{"formula": "As3Ga7N2P2", "sg": "R3m", "case": "+1.2% [0001]/[1-100] shear strain", "xc": "r2SCAN meta-GGA", "avg. NN distance rNN [angstrom]": 2.212, "minimum first-shell distance around As [angstrom]": 2.358, "maximum first-shell As–neighbour separation r_max [angstrom]": 2.440}
{"formula": "As3Co2Fe2PPd4", "sg": "Fmm2", "case": "+2.4% [010]/[001] shear strain", "xc": "r2SCAN meta-GGA", "avg. NN distance rNN [angstrom]": 2.279, "minimum first-shell distance around P [angstrom]": 2.177, "maximum first-shell P–neighbour separation r_max [angstrom]": 2.315}
{"formula": "Ba2Zn2Ge", "sg": "C2/c", "case": "on the lattice of Ba2Zn2Sn", "xc": "r2SCAN meta-GGA", "avg. NN distance rNN [angstrom]": 2.965}
{"formula": "MgSe2Te4Zn5", "sg": "P3m1", "case": "+2.4% equibiaxial strain in (0001), other strain components zero", "xc": "HSE06 hybrid DFT", "avg. NN distance rNN [angstrom]": 2.618, "minimum first-shell distance around Se [angstrom]": 2.490, "maximum first-shell Se–neighbour separation r_max [angstrom]": 2.619}
{"formula": "GeNi", "sg": "C2/m", "case": "+1.5% equibiaxial strain in (001), other strain components zero", "xc": "r2SCAN meta-GGA", "avg. NN distance rNN [angstrom]": 2.424, "minimum first-shell distance around Ge [angstrom]": 2.399, "maximum first-shell Ge–neighbour separation r_max [angstrom]": 2.530}
{"formula": "CrP2Se6", "sg": "R3", "case": "+3% equibiaxial strain in (0001), other strain components zero", "xc": "r2SCAN+rVV10", "avg. NN distance rNN [angstrom]": 2.243, "minimum first-shell distance around P [angstrom]": 2.181, "maximum first-shell P–neighbour separation r_max [angstrom]": 2.215}
{"formula": "InS", "sg": "Pnnm", "case": "+4.5% [010]/[001] shear strain", "xc": "r2SCAN meta-GGA", "avg. NN distance rNN [angstrom]": 2.526, "minimum first-shell distance around In [angstrom]": 2.526, "maximum first-shell In–neighbour separation r_max [angstrom]": 2.803}
{"formula": "NbO4Ti", "sg": "I-4m2", "case": "+2.25% [100]/[001] shear strain", "xc": "r2SCAN meta-GGA", "avg. NN distance rNN [angstrom]": 1.978, "minimum first-shell distance around O [angstrom]": 1.961, "maximum first-shell O–neighbour separation r_max [angstrom]": 2.041}
{"formula": "CuC2N3", "sg": "Pnma", "case": "+2% biaxial strain in the (001) plane, other dimensions held", "xc": "r2SCAN meta-GGA", "avg. NN distance rNN [angstrom]": 1.296, "minimum first-shell distance around Cu [angstrom]": 1.806, "maximum first-shell Cu–neighbour separation r_max [angstrom]": 1.809}
{"formula": "AlAs4In4P", "sg": "Cm", "case": "+2% equibiaxial strain in (001), other strain components zero", "xc": "r2SCAN meta-GGA", "avg. NN distance rNN [angstrom]": 2.581, "minimum first-shell distance around P [angstrom]": 2.489, "maximum first-shell P–neighbour separation r_max [angstrom]": 2.619}
{"formula": "CsNbO4Rb2", "sg": "I-42m", "case": "+1.5% [001]/[100] shear strain", "xc": "DFT (PBEsol)", "avg. NN distance rNN [angstrom]": 2.219, "minimum first-shell distance around Cs [angstrom]": 3.005, "maximum first-shell Cs–neighbour separation r_max [angstrom]": 3.006}
{"formula": "IrPdPt2Si4", "sg": "Pm", "case": "+2% equibiaxial strain in (010), other strain components zero", "xc": "r2SCAN meta-GGA", "avg. NN distance rNN [angstrom]": 2.433, "minimum first-shell distance around Pt [angstrom]": 2.437, "maximum first-shell Pt–neighbour separation r_max [angstrom]": 3.017}
{"formula": "BaMgPH", "sg": "P4/nmm", "case": "on the lattice of BaMgAsH", "xc": "HSE06 hybrid DFT", "avg. NN distance rNN [angstrom]": 2.656, "average nearest-neighbor distance at the 4-coordinate P site [angstrom]": 2.624}
{"formula": "SSn", "sg": "P21/m", "case": "+2% equibiaxial strain in (001), other strain components zero", "xc": "r2SCAN+rVV10", "avg. NN distance rNN [angstrom]": 2.628, "minimum first-shell distance around Sn [angstrom]": 2.628, "maximum first-shell Sn–neighbour separation r_max [angstrom]": 3.339}
{"formula": "B2In2N5Sc", "sg": "Cm", "case": "same cell size and shape as In2AlB2N5", "xc": "r2SCAN meta-GGA", "avg. NN distance rNN [angstrom]": 1.759, "average nearest-neighbor distance at the 4-coordinate Sc site [angstrom]": 2.047}
{"formula": "InPd2Pt3", "sg": "Fddd", "case": "-3% equibiaxial strain in (001), other strain components zero", "xc": "r2SCAN meta-GGA", "avg. NN distance rNN [angstrom]": 2.722, "minimum first-shell distance around Pt [angstrom]": 2.706, "maximum first-shell Pt–neighbour separation r_max [angstrom]": 2.823}